Simulation summary

Sc4CuAgGa6 (Fmm2); DFT-PBEsol (remark: doubtful: the cell and its end members may not have kept one structure); Sc2CuGa3–Sc2AgGa3 mixing energy (Pmm2 endmembers as reference): 3.698 meV per atom